LaYO3 in P3m1, No. 156 ((0001) biaxial strain, ε = -2.4%) was studied in PET-OMat-S (machine-learned potential), where its energy relative to the unstrained cell equals 14.09 meV/atom and its mean in-plane stress, positive in tension equals -6.288 GPa.